Relaxed structures from a DFT study of interstitial O near the interface of Al2O3 on GaN(0001)

They can include metastable forms and reference structures, such as a clean host or a free molecule. Learned potentials proposed many of the starting structures, and made any amorphous part.

A periodic cell (Al52Ga75H4N75O80, charge +1, net moment 1 μB), relaxed in r2SCAN:
286
Lattice="11.4785 0 0 -0.4415 11.47 0 -0.3313 -0.3754 23.6772" pbc="T T T"
N 7.86 5.504 0.046
N 0.788 10.095 0.045
N 8.735 2.464 0.114
N 2.521 4.009 0.093
N 10.95 4.791 0.128
N 6.536 0.181 0.237
N 0.332 1.694 0.195
N 4.748 6.269 0.166
N 6.964 8.561 0.158
N 3.908 9.376 0.195
N 1.683 7.068 0.254
N 10.044 7.839 0.294
N 9.149 10.896 0.287
Ga 5.155 1.492 0.674
Ga 2.154 2.198 0.705
Ga 7.351 3.745 0.672
Ga 4.309 4.476 0.749
Ga 2.542 10.632 0.742
Ga 8.296 0.74 0.85
Ga 10.47 3.015 0.765
Ga 1.22 5.25 0.8
Ga 9.575 6.011 0.8
Ga 6.553 6.758 0.768
Ga 3.483 7.581 0.809
Ga 0.341 8.364 0.83
Ga 5.67 9.836 0.826
Ga 10.96 11.344 0.796
Ga 8.684 9.09 0.883
N 5.183 1.446 2.671
N 2.11 2.204 2.679
N 10.501 2.975 2.722
N 7.395 3.732 2.679
N 4.305 4.494 2.716
N 1.226 5.268 2.746
N 6.529 6.792 2.732
N 2.538 10.626 2.712
N 10.952 11.379 2.743
N 8.286 0.697 2.781
N 9.613 6.02 2.755
N 3.436 7.567 2.753
N 0.354 8.335 2.77
N 8.724 9.096 2.811
N 5.649 9.861 2.766
Ga 3.431 0.938 3.344
Ga 5.641 3.218 3.332
Ga 6.508 0.189 3.369
Ga 0.352 1.7 3.361
Ga 8.728 2.488 3.371
Ga 2.548 3.978 3.359
Ga 10.942 4.75 3.384
Ga 7.841 5.501 3.356
Ga 4.762 6.276 3.353
Ga 1.673 7.047 3.39
Ga 10.06 7.806 3.387
Ga 6.957 8.572 3.402
Ga 3.869 9.36 3.367
Ga 0.795 10.116 3.401
Ga 9.179 10.889 3.397
N 6.517 0.184 5.32
N 3.422 0.938 5.306
N 0.346 1.694 5.321
N 8.741 2.47 5.33
N 5.642 3.225 5.295
N 2.537 3.982 5.319
N 10.941 4.747 5.339
N 7.847 5.517 5.308
N 4.756 6.29 5.308
N 1.661 7.042 5.34
N 10.061 7.809 5.34
N 6.963 8.59 5.346
N 3.864 9.359 5.321
N 0.782 10.108 5.348
N 9.184 10.885 5.347
Ga 4.31 4.501 5.926
Ga 6.527 6.796 5.945
Ga 3.429 7.57 5.947
Ga 11.388 -0.08 5.997
Ga 8.285 0.684 5.968
Ga 5.183 1.45 5.951
Ga 2.1 2.202 5.98
Ga 10.508 2.964 5.987
Ga 7.405 3.739 5.951
Ga 1.222 5.26 5.987
Ga 9.608 6.023 5.961
Ga 0.342 8.323 5.987
Ga 8.742 9.096 5.971
Ga 5.629 9.873 5.961
Ga 2.542 10.632 5.979
N 8.291 0.665 7.921
N 5.176 1.448 7.896
N 2.095 2.197 7.94
N 10.522 2.947 7.949
N 7.417 3.736 7.897
N 4.31 4.508 7.868
N 9.608 6.013 7.907
N 6.54 6.809 7.886
N 3.426 7.573 7.891
N 0.347 8.311 7.938
N 8.761 9.093 7.917
N 5.626 9.882 7.908
N 2.534 10.629 7.928
N -0.074 -0.096 7.952
N 1.217 5.253 7.955
Ga 8.739 2.448 8.548
Ga 5.639 3.232 8.504
Ga 4.767 6.298 8.484
Ga 6.975 8.61 8.509
Ga 3.861 9.356 8.548
Ga 6.51 0.2 8.568
Ga 3.426 0.932 8.593
Ga 0.352 1.663 8.647
Ga 2.571 3.974 8.553
Ga 10.907 4.747 8.588
Ga 7.845 5.524 8.556
Ga 1.681 7.046 8.569
Ga 10.059 7.782 8.57
Ga 0.792 10.081 8.616
Ga 9.197 10.877 8.585
N 5.639 3.257 10.421
N 4.775 6.322 10.398
N 6.979 8.657 10.434
N 6.483 0.246 10.517
N 3.403 0.934 10.543
N 8.741 2.447 10.482
N 2.6 3.972 10.512
N 7.816 5.533 10.51
N 1.702 7.018 10.538
N 10.053 7.749 10.508
N 3.847 9.365 10.488
N 9.224 10.882 10.534
N 0.35 1.627 10.648
N 10.877 4.746 10.56
N 0.807 10.017 10.578
Ga 7.396 3.725 11.048
Ga 1.224 5.216 11.022
Ga 10.474 2.93 11.148
Ga 4.38 4.56 11.066
Ga 6.502 6.858 11.066
Ga 3.482 7.573 11.107
Ga 8.758 9.099 11.069
Ga 5.63 9.911 11.063
Ga 8.279 0.667 11.187
Ga 5.146 1.538 11.19
Ga 2.127 2.219 11.23
Ga 0.33 8.22 11.205
Ga 2.545 10.62 11.209
Ga 9.532 6.026 11.286
Ga -0.504 11.254 11.323
H 8.322 0.604 12.719
O 6.557 7.365 12.825
O 4.79 2.029 12.938
O 7.332 3.395 12.873
O 4.798 4.813 12.883
O 1.133 5.028 12.855
O 3.84 7.457 12.909
O 9.023 8.956 12.897
O 5.336 9.942 12.875
O 0.128 7.768 13.037
O 1.819 2.443 13.08
O 10.383 3.03 13.074
O 9 6.12 13.126
O -0.181 10.67 13.137
O 2.593 10.924 13.084
Al 5.631 3.376 13.726
Al 8.102 7.656 13.663
Al 0.477 3.618 13.809
Al 5.269 8.322 13.816
Al 8.73 2.92 13.887
Al 0.83 6.407 13.93
Al 4.191 10.828 13.931
Al 3.993 6.006 13.972
Al 10.496 9.142 14.012
Al 1.619 -0.044 14.227
Al 2.843 2.567 14.562
O 8.621 1.351 14.747
O -0.313 5.277 14.823
O 2.387 6.225 14.806
Al 9.315 5.748 14.92
O 6.949 8.61 14.851
O 5.488 0.464 14.988
O 4.097 3.798 14.989
O 4.229 9.379 14.972
O 0.334 0.937 15.061
O 5.075 6.837 15.068
O 9.598 7.628 15.081
O 2.995 0.928 15.227
O 6.608 3 15.232
O 8.976 4.017 15.197
O 0.531 8.904 15.183
O 9.451 10.248 15.192
Al 10.106 0.513 15.361
O 1.335 3.251 15.389
Al 6.984 1.177 15.573
O 7.511 5.939 15.639
O 1.262 10.162 15.563
Al 7.959 9.637 15.928
Al 6.49 7.318 16.137
Al 7.457 4.227 16.304
Al 4.459 0.865 16.484
O 7.246 11.099 16.53
Al 0.599 1.984 16.623
Al -0.192 5.037 16.627
Al 2.373 6.478 16.562
Al 4.363 4.027 16.745
Al 4.03 9.153 16.669
O 10.321 1.369 16.875
O 2.576 8.183 16.944
O 9.705 5.838 16.956
O 0.727 6.413 17.035
Al 9.625 7.628 17.041
Al 0.992 9.099 17.006
O 7.968 8.28 17.082
O 6.121 1.431 17.186
O 3.82 2.423 17.255
O 5.937 4.56 17.394
O 5.316 8.067 17.353
O 3.932 10.767 17.442
O -0.096 3.518 17.51
O 3.242 5.237 17.459
O 10.759 8.937 17.483
O 8.5 3.817 17.779
Al 9.573 2.459 18.023
Al 7.138 0.373 18.06
O 1.508 1.388 18.088
O 1.571 9.86 18.568
Al 9.055 5.363 18.7
O 8.475 1.197 18.757
Al 3.282 2.338 18.938
O 9.696 7.224 19.012
Al 5.068 7.689 19.07
Al 1.518 -0.001 19.228
Al 5.889 4.655 19.224
Al 10.253 9.31 19.166
O 5.883 10.805 19.231
O 2.109 3.679 19.342
Al 4.063 10.668 19.348
O -0.639 11.026 19.35
Al 0.289 3.468 19.401
Al 2.925 5.321 19.393
O 8.662 10.136 19.376
O 10.553 2.192 19.522
O 10.696 4.956 19.464
O 4.648 6.027 19.463
O 1.683 6.646 19.52
O 3.755 8.823 19.465
O 3.381 0.634 19.601
Al 9.84 0.505 19.683
O 4.787 3.289 19.669
O 7.537 5.215 19.718
Al 1.952 8.442 19.703
Al -0.191 6.663 19.817
O 6.497 8.105 19.944
Al 7.086 9.709 19.872
O 0.107 8.498 20.114
O 1.573 -0.255 21.164
O 0.53 3.62 21.326
O 3.044 5.125 21.317
O 3.972 10.648 21.331
O 9.303 0.638 21.421
O 6.715 2.088 21.353
Al 5.224 2.945 21.547
O 5.806 4.772 21.535
O 2.037 8.669 21.51
O 3.404 2.295 21.577
O 8.954 3.86 21.592
Al 7.602 5.138 21.648
O 10.778 6.317 21.566
O 7.214 9.776 21.646
Al 3.161 0.473 21.683
O 8.016 6.928 21.737
O 10.008 9.273 21.744
O 4.83 7.653 21.763
Al 0.468 9.608 21.77
Al 8.335 2.138 21.896
Al 2.227 3.642 21.879
Al 10.6 4.522 21.915
Al 6.628 8.077 21.887
Al 4.478 5.904 21.971
Al 3.672 9.025 22.01
Al 9.628 7.531 22.139
Al 8.745 10.487 22.142
H -0.016 1.296 22.85
H 6.239 -0.222 22.893
H 1.346 6.719 22.91
N 3.089 0.518 23.665
N 5.258 2.872 23.661

A periodic cell (Al52Ga75H4N75O80, charge -1, net moment 1 μB), relaxed in r2SCAN:
286
Lattice="11.4785 0 0 -0.4415 11.47 0 -0.3313 -0.3754 23.6772" pbc="T T T"
N 7.861 5.5 0.044
N 0.791 10.092 0.031
N 8.738 2.458 0.112
N 2.527 4.006 0.096
N 10.953 4.789 0.109
N 6.537 0.178 0.231
N 0.335 1.691 0.189
N 4.749 6.266 0.153
N 1.685 7.067 0.247
N 6.963 8.556 0.154
N 3.904 9.371 0.177
N 10.045 7.834 0.294
N 9.15 10.888 0.292
Ga 5.154 1.487 0.671
Ga 2.157 2.195 0.705
Ga 7.354 3.74 0.67
Ga 2.543 10.629 0.734
Ga 8.299 0.736 0.85
Ga 10.474 3.017 0.759
Ga 4.313 4.478 0.751
Ga 1.219 5.249 0.794
Ga 9.579 6.005 0.796
Ga 6.552 6.753 0.765
Ga 3.486 7.578 0.803
Ga 0.342 8.363 0.826
Ga 5.666 9.832 0.817
Ga 10.965 11.34 0.791
Ga 8.684 9.082 0.886
N 5.185 1.454 2.665
N 2.113 2.213 2.676
N 10.505 2.984 2.716
N 7.396 3.739 2.675
N 4.309 4.503 2.715
N 1.228 5.276 2.739
N 6.53 6.797 2.729
N 3.44 7.574 2.747
N 2.542 10.634 2.705
N 10.956 11.387 2.737
N 8.288 0.703 2.779
N 9.615 6.024 2.75
N 0.357 8.343 2.765
N 8.725 9.1 2.81
N 5.649 9.867 2.758
Ga 3.433 0.947 3.342
Ga 5.641 3.228 3.333
Ga 6.507 0.197 3.365
Ga 0.354 1.71 3.357
Ga 8.73 2.498 3.366
Ga 2.55 3.99 3.357
Ga 10.945 4.761 3.384
Ga 7.842 5.511 3.355
Ga 4.763 6.286 3.357
Ga 1.677 7.056 3.389
Ga 10.062 7.812 3.386
Ga 6.956 8.579 3.401
Ga 3.87 9.368 3.366
Ga 0.798 10.125 3.399
Ga 9.182 10.895 3.394
N 6.52 0.198 5.315
N 3.426 0.955 5.303
N 0.352 1.712 5.317
N 8.745 2.487 5.322
N 5.645 3.242 5.295
N 2.543 4.002 5.317
N 10.948 4.765 5.338
N 7.853 5.533 5.308
N 4.761 6.307 5.311
N 1.669 7.059 5.338
N 10.068 7.822 5.336
N 6.969 8.604 5.344
N 3.868 9.373 5.319
N 0.789 10.124 5.344
N 9.19 10.898 5.343
Ga 7.411 3.754 5.949
Ga 4.315 4.518 5.932
Ga 6.534 6.81 5.949
Ga -0.082 -0.064 5.992
Ga 8.292 0.699 5.957
Ga 5.188 1.465 5.951
Ga 2.108 2.223 5.978
Ga 10.513 2.981 5.981
Ga 1.23 5.278 5.99
Ga 9.616 6.039 5.965
Ga 3.436 7.585 5.954
Ga 0.35 8.338 5.986
Ga 8.75 9.107 5.968
Ga 5.636 9.885 5.957
Ga 2.55 10.648 5.977
N -0.065 -0.065 7.947
N 8.298 0.693 7.906
N 5.178 1.473 7.897
N 2.104 2.234 7.939
N 10.525 2.977 7.94
N 7.42 3.761 7.895
N 4.313 4.536 7.876
N 9.615 6.041 7.911
N 6.547 6.833 7.891
N 3.433 7.599 7.901
N 0.354 8.338 7.936
N 8.772 9.112 7.915
N 5.635 9.9 7.902
N 2.542 10.658 7.926
N 1.224 5.287 7.957
Ga 6.518 0.221 8.55
Ga 8.743 2.476 8.541
Ga 5.641 3.26 8.503
Ga 4.775 6.325 8.497
Ga 6.985 8.637 8.511
Ga 3.867 9.388 8.55
Ga 3.423 0.964 8.595
Ga 0.36 1.702 8.636
Ga 2.571 4.012 8.568
Ga 10.916 4.775 8.588
Ga 7.85 5.548 8.558
Ga 1.683 7.082 8.582
Ga 10.073 7.808 8.583
Ga 0.798 10.109 8.612
Ga 9.2 10.904 8.566
N 5.643 3.284 10.422
N 4.793 6.351 10.417
N 7 8.69 10.439
N 6.499 0.264 10.492
N 8.747 2.48 10.476
N 2.598 4.029 10.534
N 7.825 5.556 10.512
N 10.078 7.777 10.529
N 3.857 9.407 10.492
N 9.226 10.918 10.506
N 3.398 0.976 10.551
N 0.364 1.687 10.632
N 10.89 4.776 10.552
N 1.706 7.076 10.552
N 0.81 10.06 10.57
Ga 10.479 2.968 11.148
Ga 7.4 3.748 11.059
Ga 4.391 4.585 11.077
Ga 1.224 5.283 11.065
Ga 6.529 6.893 11.076
Ga 3.495 7.613 11.105
Ga 8.787 9.138 11.079
Ga 5.645 9.94 11.062
Ga 8.29 0.694 11.167
Ga 5.169 1.544 11.156
Ga 2.542 10.658 11.215
Ga -0.061 -0.145 11.268
Ga 2.132 2.273 11.255
Ga 9.548 6.042 11.281
Ga 0.345 8.277 11.256
H 8.328 0.633 12.699
O 6.623 7.415 12.832
O 4.882 1.919 12.923
O 7.33 3.401 12.882
O 4.795 4.773 12.916
O 1.027 5.213 12.88
O 3.894 7.498 12.901
O 9.099 9.018 12.902
O 5.356 9.986 12.88
O 1.828 2.604 13.1
O 10.38 3.059 13.07
O 9.028 6.131 13.114
O 0.225 7.982 13.143
O -0.237 10.837 13.061
O 2.576 10.916 13.099
Al 5.608 3.305 13.747
Al 8.187 7.716 13.668
Al 0.453 3.749 13.811
Al 5.315 8.366 13.823
Al 8.728 2.912 13.884
Al 4.047 6.047 13.936
Al 4.189 10.869 13.921
Al 10.627 9.331 14.005
Al 0.816 6.556 14.126
Al 1.581 -0.167 14.299
Al 2.742 2.537 14.645
O 8.625 1.338 14.746
O -0.343 5.205 14.823
O 2.493 6.062 14.781
Al 9.295 5.728 14.913
O 6.955 8.642 14.863
O 5.48 0.465 15.025
O 4.121 3.621 15.018
O 5.123 6.864 15.045
O 4.222 9.405 14.971
O 0.337 0.919 15.107
O 9.483 7.596 15.076
O 6.633 2.972 15.24
O 8.972 3.994 15.212
O 0.711 9.844 15.219
O 9.445 10.248 15.189
O 2.949 0.868 15.26
Al 10.102 0.505 15.366
O 1.255 3.258 15.454
Al 6.989 1.167 15.59
O 7.509 5.901 15.71
O 0.587 7.438 15.723
Al 7.973 9.632 15.947
Al 6.516 7.32 16.135
Al 7.46 4.192 16.332
Al 4.454 0.848 16.505
Al 2.379 6.445 16.504
O 7.255 11.096 16.549
Al -0.214 4.865 16.578
Al 0.557 1.921 16.657
Al 0.934 8.969 16.737
Al 4.05 9.133 16.67
Al 4.375 3.974 16.752
O 10.283 1.293 16.915
O 9.769 5.807 16.958
Al 9.617 7.589 16.973
O 2.622 8.144 16.952
O 7.969 8.272 17.101
O 6.125 1.425 17.209
O 3.807 2.385 17.294
O 0.884 5.983 17.269
O 5.947 4.49 17.417
O 3.323 5.24 17.448
O 5.339 8.057 17.357
O 10.734 8.889 17.427
O 3.954 10.747 17.45
O -0.192 3.415 17.561
O 8.514 3.799 17.8
Al 7.145 0.368 18.076
O 1.489 1.369 18.102
Al 9.587 2.436 18.056
O 1.528 9.823 18.435
Al 9.077 5.353 18.706
O 8.468 1.189 18.8
Al 3.29 2.325 18.978
O 9.703 7.175 19.016
Al 5.064 7.676 19.064
Al 10.27 9.293 19.095
Al 1.519 -0.061 19.168
Al 5.894 4.637 19.233
O 5.899 10.787 19.242
O 2.104 3.674 19.321
Al 4.083 10.656 19.347
O -0.642 11.002 19.325
Al 0.289 3.426 19.428
Al 2.921 5.32 19.354
O 8.673 10.106 19.363
O 10.693 4.912 19.532
O 4.655 6.016 19.482
O 1.693 6.65 19.544
O 3.754 8.824 19.454
O 3.386 0.603 19.591
O 10.551 2.151 19.575
Al 1.933 8.458 19.619
Al 9.843 0.471 19.693
O 4.795 3.269 19.69
O 7.543 5.202 19.723
Al -0.182 6.646 19.821
O 6.493 8.086 19.945
Al 7.101 9.68 19.864
O 0.096 8.496 20.082
O 1.573 -0.281 21.13
O 0.543 3.589 21.34
O 3.046 5.104 21.307
O 3.981 10.639 21.33
O 9.302 0.61 21.431
O 6.718 2.069 21.361
O 5.812 4.76 21.538
O 2.031 8.669 21.461
O 3.394 2.277 21.557
Al 5.23 2.933 21.559
O 8.952 3.845 21.595
Al 7.606 5.128 21.649
O 10.796 6.322 21.576
O 7.226 9.755 21.639
Al 3.152 0.453 21.665
O 8.021 6.919 21.737
Al 0.466 9.59 21.745
O 4.828 7.646 21.758
O 10.017 9.26 21.757
Al 8.34 2.121 21.894
Al 2.235 3.633 21.888
Al 10.605 4.516 21.884
Al 6.627 8.065 21.887
Al 4.476 5.894 21.953
Al 3.659 9.01 21.988
Al 9.632 7.523 22.14
Al 8.751 10.464 22.15
H -0.012 1.297 22.845
H 6.239 -0.222 22.887
H 1.344 6.719 22.904
N 3.087 0.514 23.653
N 5.255 2.868 23.655

A periodic cell (Al52Ga75H4N75O80), relaxed in r2SCAN:
286
Lattice="11.4785 0 0 -0.4415 11.47 0 -0.3313 -0.3754 23.6772" pbc="T T T"
N 7.858 5.502 0.044
N 0.792 10.092 0.039
N 8.738 2.461 0.119
N 2.528 4.016 0.088
N 10.951 4.792 0.129
N 6.534 0.18 0.235
N 0.333 1.694 0.195
N 4.744 6.269 0.165
N 6.958 8.559 0.159
N 3.897 9.369 0.182
N 1.68 7.069 0.259
N 10.039 7.838 0.311
N 9.149 10.892 0.302
Ga 5.152 1.49 0.671
Ga 2.154 2.203 0.704
Ga 7.353 3.744 0.676
Ga 2.54 10.633 0.742
Ga 10.472 3.017 0.774
Ga 4.311 4.479 0.758
Ga 1.22 5.251 0.806
Ga 9.573 6.007 0.811
Ga 6.55 6.755 0.774
Ga 3.478 7.58 0.818
Ga 0.339 8.365 0.841
Ga 5.659 9.834 0.823
Ga 10.965 11.342 0.8
Ga 8.295 0.738 0.858
Ga 8.677 9.088 0.898
N 5.179 1.456 2.664
N 2.108 2.216 2.675
N 10.499 2.985 2.726
N 7.39 3.741 2.677
N 4.303 4.503 2.719
N 1.224 5.276 2.749
N 6.524 6.797 2.736
N 2.536 10.634 2.709
N 10.952 11.386 2.743
N 8.283 0.704 2.784
N 9.607 6.025 2.762
N 3.434 7.574 2.758
N 0.35 8.342 2.776
N 8.717 9.101 2.819
N 5.642 9.866 2.763
Ga 3.426 0.949 3.342
Ga 5.635 3.228 3.336
Ga 6.501 0.197 3.367
Ga 0.349 1.71 3.361
Ga 8.722 2.499 3.37
Ga 2.544 3.99 3.365
Ga 10.938 4.761 3.393
Ga 7.834 5.511 3.366
Ga 4.758 6.285 3.365
Ga 1.67 7.056 3.399
Ga 10.055 7.813 3.396
Ga 6.949 8.579 3.409
Ga 3.863 9.369 3.373
Ga 0.793 10.124 3.406
Ga 9.177 10.895 3.399
N 6.511 0.195 5.318
N 3.415 0.951 5.303
N 0.342 1.708 5.319
N 8.735 2.489 5.326
N 5.636 3.241 5.298
N 2.535 4 5.326
N 10.939 4.765 5.348
N 7.841 5.531 5.319
N 4.753 6.304 5.32
N 1.66 7.057 5.348
N 10.058 7.82 5.347
N 3.859 9.37 5.326
N 9.182 10.893 5.346
N 6.96 8.598 5.352
N 0.779 10.119 5.351
Ga 5.177 1.464 5.943
Ga 4.308 4.515 5.938
Ga 11.387 -0.068 5.993
Ga 8.287 0.698 5.95
Ga 2.098 2.219 5.976
Ga 10.504 2.978 5.981
Ga 7.399 3.752 5.956
Ga 1.22 5.277 5.996
Ga 9.603 6.038 5.972
Ga 6.523 6.807 5.96
Ga 3.427 7.581 5.959
Ga 0.339 8.334 5.992
Ga 8.74 9.104 5.976
Ga 5.628 9.88 5.957
Ga 2.539 10.645 5.976
N -0.079 -0.073 7.95
N 8.297 0.692 7.898
N 5.164 1.471 7.889
N 2.089 2.226 7.937
N 10.514 2.971 7.941
N 7.404 3.757 7.908
N 4.305 4.531 7.888
N 9.595 6.039 7.922
N 6.532 6.828 7.907
N 3.424 7.592 7.911
N 0.34 8.33 7.947
N 8.757 9.106 7.927
N 5.627 9.894 7.906
N 2.527 10.65 7.928
N 1.212 5.285 7.968
Ga 6.516 0.225 8.515
Ga 8.731 2.472 8.538
Ga 5.627 3.249 8.509
Ga 4.761 6.32 8.509
Ga 6.972 8.628 8.52
Ga 3.855 9.384 8.541
Ga 3.411 0.958 8.581
Ga 0.345 1.693 8.63
Ga 2.559 4.002 8.558
Ga 10.898 4.769 8.579
Ga 7.833 5.543 8.572
Ga 1.674 7.082 8.589
Ga 10.058 7.804 8.592
Ga 0.781 10.103 8.613
Ga 9.188 10.898 8.569
N 6.507 0.279 10.446
N 5.62 3.261 10.443
N 4.774 6.342 10.443
N 3.387 0.966 10.539
N 8.731 2.477 10.473
N 2.585 4.011 10.526
N 10.867 4.769 10.542
N 7.797 5.55 10.538
N 10.059 7.772 10.546
N 6.976 8.681 10.461
N 3.848 9.408 10.488
N 9.208 10.907 10.513
N 0.344 1.67 10.631
N 1.706 7.075 10.575
N 0.788 10.048 10.574
Ga 1.209 5.268 11.027
Ga 5.633 9.976 11.01
Ga 5.163 1.508 11.127
Ga 10.464 2.959 11.133
Ga 7.382 3.732 11.069
Ga 4.37 4.568 11.068
Ga 6.507 6.892 11.104
Ga 3.495 7.625 11.113
Ga 8.765 9.132 11.093
Ga 8.28 0.693 11.165
Ga 2.11 2.253 11.233
Ga 2.518 10.649 11.198
Ga -0.083 -0.161 11.278
Ga 9.531 6.034 11.283
Ga 0.327 8.267 11.265
H 8.308 0.631 12.698
O 0.996 5.158 12.83
O 5.36 10.195 12.827
O 7.294 3.329 12.884
O 4.807 4.715 12.924
O 6.557 7.425 12.89
O 4.009 7.58 12.922
O 9.031 8.996 12.927
O 4.921 1.699 12.966
O 1.829 2.566 13.088
O 10.366 3.024 13.063
O 8.995 6.12 13.127
O -0.289 10.794 13.078
O 2.531 10.918 13.066
O 0.191 7.938 13.16
Al 8.15 7.676 13.696
Al 5.327 8.64 13.722
Al 5.593 3.2 13.764
Al 0.447 3.707 13.765
Al 8.718 2.896 13.884
Al 4.126 6.075 13.863
Al 4.168 11.187 13.854
Al 10.563 9.286 14.025
Al 0.829 6.502 14.061
Al 1.123 11.21 14.287
Al 2.714 2.475 14.643
O 2.512 6.113 14.599
O 8.642 1.335 14.766
O -0.331 5.18 14.773
Al 9.338 5.724 14.912
O 6.856 8.609 14.908
O 4.27 9.536 14.914
O 4.124 3.5 15.01
O 5.548 0.506 15.11
O 9.508 7.613 15.072
O 3.028 0.799 15.202
O 0.389 0.854 15.153
O 8.954 4.012 15.189
O 0.682 9.733 15.193
O 9.405 10.243 15.217
O 6.64 2.979 15.262
Al 10.125 0.501 15.375
O 1.242 3.246 15.43
O 4.833 6.597 15.422
Al 7.044 1.192 15.661
O 7.509 5.937 15.707
O 0.557 7.265 15.849
Al 7.928 9.627 15.975
Al 6.448 7.29 16.187
Al 7.469 4.213 16.322
Al 2.979 6.502 16.275
Al 4.507 0.87 16.549
Al -0.063 4.881 16.515
Al 4.097 9.248 16.614
O 7.26 11.098 16.607
Al 0.575 1.932 16.674
Al 4.421 3.922 16.734
O 1.125 6.221 16.739
Al 0.982 8.952 16.744
O 2.695 8.193 16.784
O 10.292 1.398 16.877
O 9.91 5.817 16.938
Al 9.617 7.587 16.98
O 7.964 8.251 17.101
O 6.174 1.474 17.277
O 3.818 2.366 17.323
O 5.968 4.492 17.42
O 3.306 5.165 17.415
O 5.341 8.148 17.374
O 10.764 8.863 17.422
O 3.98 10.789 17.487
O -0.054 3.497 17.577
O 8.555 3.84 17.779
Al 7.161 0.382 18.134
O 1.507 1.34 18.078
Al 9.588 2.463 18.072
O 1.539 9.787 18.405
Al 9.103 5.361 18.705
O 8.503 1.207 18.815
Al 3.332 2.333 19.023
O 9.689 7.174 18.999
Al 1.544 -0.074 19.148
Al 5.059 7.71 19.075
Al 10.284 9.312 19.077
Al 5.903 4.654 19.239
O 2.13 3.671 19.345
Al 2.92 5.327 19.325
O 5.913 10.793 19.284
O -0.624 11.012 19.294
Al 0.314 3.458 19.443
O 4.645 6.034 19.416
O 1.632 6.636 19.404
O 8.689 10.114 19.358
Al 4.098 10.657 19.384
O 10.711 4.938 19.52
O 3.732 8.826 19.46
O 3.389 0.597 19.605
O 10.587 2.173 19.553
Al 1.919 8.443 19.622
Al 9.877 0.489 19.705
O 4.819 3.277 19.698
O 7.56 5.203 19.719
Al -0.215 6.664 19.851
O 6.495 8.09 19.95
Al 7.124 9.676 19.876
O 0.087 8.5 20.083
O 1.581 -0.309 21.119
O 0.545 3.618 21.343
O 3.036 5.148 21.285
O 3.971 10.628 21.341
O 9.327 0.62 21.435
O 6.731 2.08 21.359
O 3.394 2.288 21.542
O 5.807 4.784 21.523
O 2.022 8.623 21.461
Al 5.243 2.941 21.57
O 8.962 3.851 21.597
O 10.785 6.33 21.591
O 7.244 9.754 21.646
Al 3.146 0.453 21.672
Al 7.61 5.136 21.652
O 8.02 6.925 21.74
O 4.826 7.646 21.751
O 10.023 9.263 21.769
Al 0.466 9.58 21.761
Al 8.349 2.128 21.906
Al 2.243 3.656 21.879
Al 10.606 4.523 21.918
Al 6.626 8.069 21.899
Al 4.469 5.902 21.976
Al 3.646 8.998 21.997
Al 9.623 7.534 22.165
Al 8.762 10.473 22.163
H 6.239 -0.224 22.89
H -0.022 1.3 22.85
H 1.343 6.724 22.916
N 3.083 0.52 23.65
N 5.255 2.874 23.651
